compound & space group & case & method & strain normal to the (0001) plane [%] \\
\hline
TiSiC$_2$ & P3m1 & under biaxial strain of -0.8% in the (0001) plane & PBEsol & 0.675 \\
LaYAl$_2$O$_6$ & R32 & under biaxial strain of -0.5% in the (0001) plane & PBE & 0.240 \\
Mg$_2$Zn$_3$O$_5$ & R3m & under biaxial strain of +2.4% in the (0001) plane & PBEsol & -1.781 \\
LiNbO3-type magnesium metasilicate & - & under biaxial strain of +2.4% in the (0001) plane & PBE & -1.248 \\
CsKCl$_2$ & R$\bar{3}$m & under biaxial strain of +0.5% in the (0001) plane & PBEsol & -0.548 \\
selenium & P3$_1$21 & under biaxial strain of +2.4% in the (0001) plane & PBE+D3(BJ) & -1.298 \\
SrZrPt$_2$Bi$_2$ & R3m & under biaxial strain of +1.5% in the (0001) plane & PBEsol & -1.740 \\
Mo$_3$IrCuAl$_3$ & P3m1 & under biaxial strain of +1% in the (0001) plane & PBEsol & -0.612 \\